[SCAN] monoclinic Y2Sc2Se3S (space group Pm): N(E) within ~0.4 eV of EF = 0.361 states/eV per atom
[PBEsol] cubic ScZr3N (space group Pm-3m) (remark: without LO-TO splitting): highest optical phonon frequency at Γ = 497 cm-1
[r2SCAN] trigonal MgYAu2Cd2 (space group P-3m1), +0.5% biaxial strain in the (0001) plane: N(E) within ~0.2 eV of EF = 0.447 states/eV per atom, total energy per atom referenced to zero strain = 0.609 meV per atom, mean in-plane stress (negative in compression) = 0.979 GPa
[HSE06] Pb2CGe (space group Fmm2): N(E) within ~0.2 eV of EF = 0.270 states/eV per atom, average electron speed at the Fermi level = 9.057 10⁵ m/s
[PBEsol] hexagonal Zr4N2AsSb (space group P-6m2): lowest optical phonon frequency at Γ (imaginary shown as negative) = 95.34 cm-1, phonon contribution to the basal-plane electrical resistivity at 300 K = 34.15 μΩ cm, c-axis ρe-ph at 300 K = 34.45 μΩ cm, λep = 0.454, electronic mean free path ℓ at 300 K = 6.581 nm
[r2SCAN-L] rhombohedral Mg2Cu3Sb (space group R-3m): formation energy per atom = -0.04 eV/atom
[r2SCAN] Rb2CaThO4 (space group P2/m): computed lowest direct bandgap = 3.737 eV
[v2-sregTM] rhombohedral In4GaAsSb4 (space group R3m): computed band gap = 0.00 eV